First-principles data

RPBE//rev-vdW-DF2 predicts that CH3OH* dissociation into CH3* and OH* on Rh(100) (remark: not checked against measurements) has a reaction energy (each species adsorbed separately) of -0.29 eV.

r2SCAN+rVV10//rev-vdW-DF2 gives the reaction Ir(MeCp)(chd)* + O* → Ir(MeCp)* + cyclo[CH(O)CHCH2CH2CHCH]* on Ir(100) (chd: 1,3-cyclohexadiene) (remark: this method puts whole depositions too far uphill; an adsorbate's ring lies on the surface, and has nearly left its metal) a reaction energy (each species adsorbed separately) of -0.89 eV.